Simulation summary

With DFT-PBEsol, we obtain for a neutral Ca vacancy (site 2 of 2) in Ca3Pt4Ga4 [I-42m] (33-atom cell) a mean density of states in a window of roughly ±0.4 eV centred on EF of 0.399 states/eV per atom.

With MS-PBEl, we obtain for S incorporated on the Sb sublattice (next to 4 Ga) in Ga₃Al₂P₃Sb₂ [R3m, #160] (1-in-8 replacement) a mean density of states in a window of roughly ±0.4 eV centred on EF of 0.158 states/eV per atom.